When monoclinic Ta2CoMo6 (#12) is calculated with DFT-r2SCAN, the avg. NN distance at the Co site (8 neighbors) is 2.727 Å.